Calculated properties

Calculations on Al3GaSb2As2 (Cmm2) (biaxially strained by +3.6% in the (001) plane, cell otherwise fixed) with HSE06@PBE yield a calculated Eg^dir of 0.870 eV.